At the HSE level, a (010) slab of monoclinic In2ZrF6 [C2/m, no. 12] (slab thickness = 11.6 Å) shows a theoretical energy gap of 3.9 eV.
According to SG4, tetragonal NbW3Mo2 [P4/mmm, no. 123] has a theoretical energy gap of 0.0 eV.
At the HSE level, a (110) slab of tetragonal W3Cr2 [P4/mmm, no. 123] (slab thickness = 8.6 Å) shows a theoretical energy gap of 0.0 eV.
At the HSE level, a (11-20) slab of hexagonal Mo3Ru5 [P-6m2, no. 187] (slab thickness = 6.8 Å) shows a theoretical energy gap of 0.0 eV.